Calculated properties

Task: estimate the DFT (r2SCAN) result for Mg on In's site near the interface of amorphous HfO2 on amorphous In3GaZn2O8 (1.1 Å into the amorphous In3GaZn2O8 from interface 2, at a site bonded to 6 O) (remark: one site in one model; the glass itself may hold the carrier; involves a charge at which the stack's own anions bond to each other; not converged with the cell's size; the same calculation in HSE06 missed its lab check).
Answer: (+1/-1) charge transition level above the a-In3GaZn2O8 VBM 0.42 eV